{"compound": "a-InGaZnO4 (cooling rate 3 K/ps)", "system": "Ga atom (bonded to 4 O; 2.10 Å from the defect) at an O vacancy holding one H (charge +1; as H on metal; the missing O was bonded to 1 In, 1 Ga and 1 Zn; nearest metals In at 1.7 Å, Ga at 2.1 Å, Zn at 2.2 Å, Zn at 2.8 Å and Ga at 3.0 Å)", "method": "r²SCAN", "remark": "such values missed their lab check; a learned potential made the glass", "C_Q (e²qQ/h) of ⁷¹Ga [MHz]": -16.4, "EFG asymmetry parameter η": 0.19}
{"compound": "amorphous gallium zinc oxide with an atomic Ga:Zn ratio of 5:1", "system": "Ga atom (with a share of the trapped electrons; neighbours O at 1.97, 1.98, 1.99 and 2.05 Å; nearest metal Ga at 2.64 Å; 1.64 Å from the defect) at an O vacancy (charge 0; the missing O was bonded to 3 Ga; nearest metals Ga at 1.6 Å, Ga at 1.6 Å, Ga at 2.3 Å, Ga at 3.3 Å and Ga at 3.7 Å)", "method": "LAK on r²SCAN geometries", "remark": "such values missed their lab check; a learned potential made the glass", "C_Q (e²qQ/h) of ⁷¹Ga [MHz]": 19.5, "EFG asymmetry parameter η": 0.67}
{"compound": "non-crystalline In–Ga–Zn oxide with [In]:[Ga]:[Zn] = 1:1:4", "system": "Ga atom (bonded to 4 O; 3.26 Å from the defect) at interstitial H (charge -1; as H on metal; nearest metals In at 1.8 Å, Ga at 2.4 Å, Zn at 2.6 Å, Zn at 2.7 Å and Ga at 3.3 Å)", "method": "LAK on r²SCAN geometries", "remark": "such values missed their lab check; a learned potential made the glass; usually not the lowest form at this charge", "C_Q (e²qQ/h) of ⁷¹Ga [MHz]": 13.7}
{"compound": "non-crystalline In–Ga–Zn oxide with [In]:[Ga]:[Zn] = 2:2:1", "system": "Ga atom (bonded to 4 O at 1.80 to 1.93 Å), defect-free quenched configuration #4", "method": "LAK on r²SCAN geometries", "remark": "such values missed their lab check; a learned potential made the glass", "C_Q (e²qQ/h) of ⁷¹Ga [MHz]": 24.3}
{"compound": "non-crystalline In–Ga–Zn oxide with [In]:[Ga]:[Zn] = 2:1:2", "system": "Ga atom (neighbours O at 1.89, 1.90, 1.92 and 2.10 Å; H at 1.71 Å; nearest metal In at 3.11 Å; 1.71 Å from the defect) at an O vacancy holding one H (charge +1; as H on metal; the missing O was bonded to 3 In and 1 Ga; nearest metals Ga at 1.9 Å, In at 2.2 Å, In at 2.4 Å, In at 2.5 Å and Ga at 3.4 Å)", "method": "HSE06 on r²SCAN geometries", "remark": "such values missed their lab check; a learned potential made the glass", "C_Q (e²qQ/h) of ⁷¹Ga [MHz]": 7.5, "EFG asymmetry parameter η": 0.72}
{"compound": "amorphous In-Ga-Zn oxide (In:Ga:Zn = 3:1:1)", "system": "Ga atom (bonded to 4 O at 1.83 to 1.86 Å), defect-free, quenched sample 2", "method": "LAK on r²SCAN geometries", "remark": "such values missed their lab check; a learned potential made the glass", "C_Q (e²qQ/h) of ⁷¹Ga [MHz]": 15.2}
{"compound": "non-crystalline In–Ga–Zn oxide with [In]:[Ga]:[Zn] = 1:2:1", "system": "Ga atom (bonded to 4 O; 2.38 Å from the defect) at interstitial H (charge +1; as a hydroxyl; nearest metals Ga at 2.4 Å, Ga at 2.4 Å, Zn at 2.4 Å, Ga at 2.7 Å and Zn at 2.8 Å)", "method": "LAK on r²SCAN geometries", "remark": "such values missed their lab check; a learned potential made the glass", "C_Q (e²qQ/h) of ⁷¹Ga [MHz]": 19.9}
{"compound": "non-crystalline In–Ga–Zn oxide with [In]:[Ga]:[Zn] = 1:3:6", "system": "Ga atom (bonded to 4 O at 1.84 to 1.90 Å), defect-free quenched configuration #2", "method": "r²SCAN with semicore states", "remark": "such values missed their lab check; a learned potential made the glass", "C_Q (e²qQ/h) of ⁷¹Ga [MHz]": 14.4}
{"compound": "non-crystalline In–Ga–Zn oxide with [In]:[Ga]:[Zn] = 1:3:2", "system": "Ga atom (bonded to 4 O; 3.49 Å from the defect) at an O vacancy (charge 0; the missing O was bonded to 1 In, 1 Ga and 2 Zn; nearest metals Ga at 1.4 Å, Zn at 1.4 Å, In at 2.5 Å, Zn at 2.7 Å and Zn at 3.4 Å)", "method": "HSE06 on r²SCAN geometries", "remark": "such values missed their lab check; a learned potential made the glass", "C_Q (e²qQ/h) of ⁷¹Ga [MHz]": -13.0}
{"compound": "amorphous Ga-Zn oxide (Ga:Zn = 1:5)", "system": "Ga atom (bonded to 4 O at 1.78 to 1.96 Å), defect-free, quenched sample 1", "method": "r²SCAN", "remark": "such values missed their lab check; a learned potential made the glass", "C_Q (e²qQ/h) of ⁷¹Ga [MHz]": 28.4, "EFG asymmetry parameter η": 0.14}
{"compound": "non-crystalline In–Ga–Zn oxide with [In]:[Ga]:[Zn] = 5:1:3", "system": "Ga atom (bonded to 4 O at 1.82 to 1.89 Å), defect-free quenched configuration #4", "method": "HSE06 on r²SCAN geometries", "remark": "such values missed their lab check; a learned potential made the glass", "C_Q (e²qQ/h) of ⁷¹Ga [MHz]": -16.9}
{"compound": "amorphous In-Ga-Zn oxide (In:Ga:Zn = 1:4:1)", "system": "Ga atom (bonded to 5 O; 3.32 Å from the defect) at interstitial H (charge -1; as a hydroxyl; nearest metals Ga at 2.4 Å, Ga at 2.4 Å, Ga at 2.4 Å, Ga at 2.5 Å and Ga at 2.8 Å)", "method": "LAK on r²SCAN geometries", "remark": "such values missed their lab check; a learned potential made the glass; it may ionize in a larger cell; metals trap two of the electrons, and in HSE06 such forms are almost never as stable as charge +1", "C_Q (e²qQ/h) of ⁷¹Ga [MHz]": 16.3}
{"compound": "non-crystalline Ga2O3", "system": "Ga atom (bonded to 4 O; to 5 O without the defect; 2.24 Å from the defect) at an O vacancy (charge 0; the missing O was bonded to 4 Ga; nearest metals Ga at 1.4 Å, Ga at 2.0 Å, Ga at 2.1 Å, Ga at 2.2 Å and Ga at 3.4 Å)", "method": "r²SCAN", "remark": "such values missed their lab check; a learned potential made the glass", "C_Q (e²qQ/h) of ⁷¹Ga [MHz]": -17.3, "EFG asymmetry parameter η": 0.67}
{"compound": "non-crystalline In–Ga–Zn oxide with [In]:[Ga]:[Zn] = 1:1:2", "system": "Ga atom (bonded to 4 O at 1.79 to 1.94 Å), defect-free quenched configuration #6", "method": "r²SCAN with semicore states", "remark": "such values missed their lab check; a learned potential made the glass; the sign means little, as η is near 1", "C_Q (e²qQ/h) of ⁷¹Ga [MHz]": -15.4}
{"compound": "non-crystalline In–Ga–Zn oxide with [In]:[Ga]:[Zn] = 2:1:1", "system": "Ga atom (bonded to 5 O; 2.41 Å from the defect) at interstitial H (charge -1; as a hydroxyl; nearest metals Ga at 2.4 Å, Ga at 2.7 Å, In at 2.7 Å, Ga at 2.8 Å and Ga at 3.1 Å)", "method": "HSE06 on r²SCAN geometries", "remark": "such values missed their lab check; a learned potential made the glass; the structure isn't a minimum in HSE06; it may ionize in a larger cell; metals trap two of the electrons, and in HSE06 such forms are almost never as stable as charge +1", "C_Q (e²qQ/h) of ⁷¹Ga [MHz]": -6.6}
{"compound": "amorphous gallium zinc oxide with an atomic Ga:Zn ratio of 1:1", "system": "Ga atom (with a share of the trapped electrons; neighbours O at 1.82, 1.89 and 1.90 Å; nearest metal Zn at 2.41 Å; 2.09 Å from the defect) at an O vacancy holding one H (charge -1; as H on metal; the missing O was bonded to 2 Ga and 2 Zn; nearest metals Zn at 1.9 Å, Ga at 2.1 Å, Ga at 2.1 Å, Zn at 2.2 Å and Zn at 3.2 Å)", "method": "HSE06 on r²SCAN geometries", "remark": "such values missed their lab check; a learned potential made the glass; metals trap two of the electrons, and in HSE06 such forms are almost never as stable as charge +1; the sign means little, as η is near 1", "C_Q (e²qQ/h) of ⁷¹Ga [MHz]": -16.7, "EFG asymmetry parameter η": 0.89}
{"compound": "non-crystalline In–Ga–Zn oxide with [In]:[Ga]:[Zn] = 10:1:1", "system": "Ga atom (bonded to 4 O; 3.90 Å from the defect) at interstitial H (charge +1; as a hydroxyl; nearest metals In at 2.5 Å, In at 2.6 Å, Zn at 2.8 Å, In at 3.1 Å and Ga at 3.3 Å)", "method": "HSE06 on r²SCAN geometries", "remark": "such values missed their lab check; a learned potential made the glass", "C_Q (e²qQ/h) of ⁷¹Ga [MHz]": -20.0}
{"compound": "non-crystalline In–Ga–Zn oxide with [In]:[Ga]:[Zn] = 4:2:3", "system": "Ga atom (bonded to 4 O; 2.88 Å from the defect) at an O vacancy holding two H (charge +2; as one H on metal and a hydroxyl; the missing O was bonded to 3 In; nearest metals In at 2.1 Å, In at 2.5 Å, Zn at 2.8 Å, In at 2.9 Å and Zn at 3.4 Å)", "method": "r²SCAN", "remark": "such values missed their lab check; a learned potential made the glass; the sign means little, as η is near 1", "C_Q (e²qQ/h) of ⁷¹Ga [MHz]": -20.4, "EFG asymmetry parameter η": 0.96}
{"compound": "amorphous indium gallium oxide with an atomic In:Ga ratio of 1:1", "system": "Ga atom (bonded to 4 O; 2.89 Å from the defect) at an O vacancy (charge +2; the missing O was bonded to 1 In and 3 Ga; nearest metals In at 2.0 Å, Ga at 2.3 Å, Ga at 2.5 Å, Ga at 2.6 Å and Ga at 2.9 Å)", "method": "r²SCAN", "remark": "such values missed their lab check; a learned potential made the glass", "C_Q (e²qQ/h) of ⁷¹Ga [MHz]": 32.9, "EFG asymmetry parameter η": 0.78}